First-principles data

## Sb2O5 (diantimony pentoxide) (Fdd2)
DFT-PBEsol results
static ε_r: 10.1
measured: Sb2O5 (phase not stated): static permittivity 20 (anodic passive film on the metal)